First-principles data

When SnCdAs₂ (P4̄m2, No. 115) is calculated with r2SCAN, the bulk modulus is 55 GPa.